First-principles data

We ran LAK on r²SCAN geometries on an O atom (bonded to 3 Ga; 2.65 Å from the defect) (the higher in coupling of 2 such) at interstitial H (charge -1; as H on metal; nearest metals Ga at 1.6 Å, Ga at 2.8 Å, Ga at 2.9 Å, Ga at 3.0 Å and Ga at 3.2 Å) in Ga2O3 (amorphous) (remark: such values missed their lab check; a learned potential made the glass; usually not the lowest form at this charge) and found that its ¹⁷O quadrupolar coupling constant C_Q is 5.96 MHz.

We ran r²SCAN+rVV10 on GaN(0001) with 75% of the surface Ga atoms terminated by OH and 25% by H2O, after adsorption of 7.6 HCl/nm² (1.05 nm² surface cell) (remark: a rebuilt layer, which a real surface needn't reach; the polar slab has an unscreened field; the starting surface has a lower form) and found that its mean net atomic charge (Bader) before modification, surface O that gains 1 added H neighbors is -1.26 e and its final-state mean Bader charge of surface oxygen bonded to 1 added H is -1.28 e.

When the complex formed by interstitial F and Zn-site Mg (F_i–Mg_Zn) in InGaZnO4 (indium gallium zinc oxide) (P2/m, No. 10) (Ga/Zn row ordering, q = -1) is calculated with DFT-r2SCAN (remark: such values missed their lab check, which had only other elements), the Ga 2p EB(defective) − EB(pristine) in the initial-state picture for an atom 2.5 Å from the defect centre is -0.52 eV, the Zn 2p EB(defective) − EB(pristine) in the initial-state picture for an atom 2.5 Å from the defect centre is -0.64 eV, the In 3d EB(defective) − EB(pristine) in the initial-state picture for an atom 3.1 Å from the defect centre is -0.18 eV, the In 3d EB(defective) − EB(pristine) in the initial-state picture for an atom 3.2 Å from the defect centre is -0.19 eV, the Ga 2p EB(defective) − EB(pristine) in the initial-state picture for an atom 3.2 Å from the defect centre is -0.43 eV and the In 3d EB(defective) − EB(pristine) in the initial-state picture for an atom 3.9 Å from the defect centre is -0.17 eV.

When an O atom (neighbours Ga at 1.81 Å (which has 4 O), Zn at 1.95 Å (4 O), In at 2.28 Å (4 O); 3.19 Å from the defect) at an O vacancy (charge 0; the missing O was bonded to 1 In and 2 Ga; nearest metals Ga at 1.4 Å, In at 1.7 Å, Ga at 2.9 Å, Zn at 3.3 Å and Ga at 3.4 Å) in amorphous mixed oxide of indium, gallium and zinc in the atomic proportions 1:2:1 (smeared by 1 eV, energy axis anchored to the peak position measured for ZnO) is calculated with r²SCAN with a full core hole (remark: such values missed their lab check; a learned potential made the glass), the oxygen K-edge photoabsorption onset (defined by σ reaching 0.25 Mb) is 531.42 eV, the O K-edge XAS centroid (528–548 eV) is 538.34 eV, the energy of the 1st of 2 peaks in the oxygen K-edge X-ray absorption spectrum is 537.0 eV and the E_peak (O K-edge XAS, 2nd of 2 peaks) is 545.5 eV.

We ran RPBE on Ir_3 cluster on the clean TiC(100) surface (best structure from the search, no reaction with the substrate) (remark: the same calculation in r2SCAN+rVV10 missed its lab check) and found that its energy gain per atom on clustering of isolated adatoms (positive if clustering is favorable) is 0.80 eV, its excess energy per atom relative to the bulk metal is 1.34 eV and its cohesive energy per atom of the adsorbed cluster, including its bonding to the surface, vs. free atoms (positive = bound) is 5.18 eV.

We ran r²SCAN + T-matrix and Boltzmann transport on In-site Li (Li_In) in c-In2O3 (indium site of C2 point symmetry, charge q = -2, scattering from mobile carriers omitted, [defect] = 1 × 10²⁶ m⁻³) (remark: this method missed its lab check on dopants that give free carriers; the defect's scattering is probably a little low; the change in the bonds probably reaches beyond the atoms calculated; rough, as an atom is too loosely held to be harmonic) and found that its lattice thermal conductivity at room temperature with a boundary scattering length of 20 nm is 3.32 W/(m K), its lattice thermal conductivity at room temperature with a boundary scattering length of 100 nm is 5.26 W/(m K) and its lattice thermal conductivity at room temperature with a boundary scattering length of 1000 nm is 8.63 W/(m K).

We ran ωB97M-V//ωB97X-D3(BJ) on gaseous Te(SiMe3)2 (name: bis(trimethylsilyl)tellurium) (remark: the ion is at best metastable) and found that its root-mean-square (RMS) radius of the orbital occupied by the extra electron in the geometry-optimized anion is 2.5 Å.

When Mo(CH2CCH2)* → Mo* + CH2CCH2* on the Mo(111) surface is calculated with r²SCAN+rVV10//rev-vdW-DF2 (remark: the same calculation in rev-vdW-DF2 missed its lab check; the saddle has no imaginary mode on a rigid slab), the activation barrier relative to the adsorbed reactant is 0.82 eV.

When cubic Laves phase Be2Cu is calculated with DFT-r2SCAN (remark: not checked against measurements), the (ħω_p)² is 34.6 eV².

We ran PBEsol on HSE06 geometries on Si-site Nb (Nb_Si) in quartz (O2Si) (P3221, No. 154) (charge 0, spin 1/2, about C2 symmetry, nucleus: Si with 4 O at 1.61 Å, 3.22 Å from the atom with the most spin, mean of 2 alike) and found that its spin density integrated over the atom's Voronoi cell is 0.002 electrons.

When an O atom (bonded to 2 In and 1 Zn at 2.04 to 2.09 Å) in amorphous In-Zn oxide (In:Zn = 1:2) (defect-free, quenched sample 1) is calculated with r²SCAN with semicore states (remark: such values missed their lab check; a learned potential made the glass), the ¹⁷O quadrupolar coupling constant C_Q is 4.60 MHz.

When the 180° domain wall on (100) in polar orthorhombic (Pca21) HfO2 (with the tetragonal pattern reversed and the polar layers in register, strained across the polar axis by 0% along a and -1.5% along b) is calculated with r²SCAN+rVV10 (remark: not checked against measurements), the domain wall energy is 232.9 mJ/m², the barrier for the whole domain wall to move one step, with oxygen crossing the cation plane is 36.5 mJ/m², the ΔP_wall, oxygen crossing the cation plane is 134.9 μC cm⁻² and the expansion perpendicular to the domain wall is -5 pm.